Computed values

r2SCAN ΔSCF on r2SCAN+rVV10 geometries run on α-cristobalite SiO2(101) with 4.9 single silanols per nm², surface O atom (bonded to Si, and to Sb of the adsorbate; 0.4 Å below the adsorbate-free surface's top heavy atom) beside the adsorbed product of the step O-Sb(OEt)2* + Se(SiMe3)2 → O-Sb(OEt)(Se(SiMe3))* + SiMe3(OEt) (earlier: Sb(OEt)3 binds at O-H and loses OEt as EtOH), coverage 0.61 per nm² (remark: its lab check passed, but had no case like this; the product may have lower forms; less sure, as electrons probably drifted into a level that the hole pulls down) finished: core-level O 1s binding energy (from the vacuum level of the adsorbate-free surface, calibrated to one measured line) = 536.80 eV, core-level O 1s binding-energy shift (relative to the substrate's own line) = -1.17 eV, final-state (screening) part of the O 1s shift (relative to the substrate's own line) = -0.83 eV